BaCaZn (P4/nmm, #129)
functional: PET-OMAD-S (machine-learned potential)
volume: 34.1 Å³/atom